* SiBr4 on an initially clean (010) face of NiSi, orthorhombic Pnma cell, shortest axis b, non-dissociative adsorption, θ = 0.89 nm⁻²: r2SCAN+rVV10 (remark: the thin slab distorts; the surface is metastable, as it has a lower form; at best metastable, as a reacted form is lower in r2SCAN+rVV10) shortest interfacial Br-Ni bond, adsorbate Br to substrate Ni 2.57 Å, largest-magnitude change in Br-Si bond length on adsorption (signed) 0.047 Å